Simulation summary

With BEEF-vdW, we obtain for tetragonal krypton dichloride [#136] (remark: doubtful) an effective mass of electrons of 1.73 m₀.
With HSE06, we obtain for rhombohedral Cd4S2SeTe [#160] (+0.75% uniaxial strain along [1-100]) a theoretical direct gap E_g,dir of 0.755 eV.
Calculations on tetragonal Zr2TiSi2 [#127] (on the lattice of TiTa2Si2) with PBEsol yield a phonon contribution to the basal-plane electrical resistivity at 300 K of 31.74 uOhm cm, a ρ_ph(300 K) along c of 27.72 uOhm cm, a total EPC strength λ of 0.398 and an electron mean free path λ (300 K) of 4.109 nm.
With PBEsol, we obtain for trigonal In3CuCo [#156] (+3% biaxial strain in the (11-20) plane) a ρ(300 K) of 13 uOhm cm.
With PBEsol, we obtain for triclinic In6N2P2SbAs [#1] a frequency of the lowest Γ-point optical mode (negative values denote imaginary frequencies) of 45.71 1/cm.
Calculations on zinc-blende beryllium telluride (+1.5% shear strain between [110] and [001]) with r²SCAN yield a frequency of the lowest Γ-point optical mode (negative values denote imaginary frequencies) of 450.9 1/cm.
With N12, we obtain for TlInSe2O6F2 [Pm] an ε_∞ (isotropic average) of 3.542 and an isotropically averaged refractive index n(λ → ∞) of 1.882.
With r²SCAN+D3(BJ), we obtain for monoclinic Sr2H4SeS3 [#8] an atomic volume of 22 Å3/atom.
With r²SCAN+D3(BJ)-ATM, we obtain for monoclinic V2GaInO8 [#12] an atomic volume of 12 Å3/atom.
With WC, we obtain for tetragonal NiSr2O2F2 [#139] a theoretical E_gap of 0.0 eV.
With HSE06, we obtain for L12 CuAu3 (-4.5% uniaxial strain along [111], other dimensions held) a frequency of the lowest Γ-point optical mode (negative values denote imaginary frequencies) of 88.88 1/cm.
With PET-MAD-S 1.6 (machine-learned potential), we obtain for cubic InAg7 [#225] a G_Hill of 25.31 GPa, an aggregate Young's modulus Y (VRH) of 68.51 GPa, a C11 of 95.17 GPa, a C12 of 69.04 GPa, a C44 of 39.34 GPa and a Poisson's ratio (Voigt–Reuss–Hill average) of 0.353.
Calculations on tetragonal CaK2GeO4 [#82] with SevenNet-l3i5 (machine-learned potential) yield a G_Hill of 14.61 GPa, an aggregate Young's modulus Y (VRH) of 39.31 GPa, a C11 of 85.22 GPa, a C12 of 27.80 GPa, a C13 of 39.22 GPa and a C33 of 37.90 GPa.
With r²SCAN, we obtain for rhombohedral Al3InAsSb3 [#160] a hole conductivity effective mass (directional harmonic mean) of 0.169 m₀.
Calculations on orthorhombic NiCeGe3 [#42] with HSE06 yield a theoretical E_gap of 0.0 eV. In the lab, NiCeGe3 (Cmmm) shows a band gap of 0 eV (a metal, no gap).
Calculations on orthorhombic PtNb4 [#69] with MS1 yield an atomic volume of 17 Å3/atom.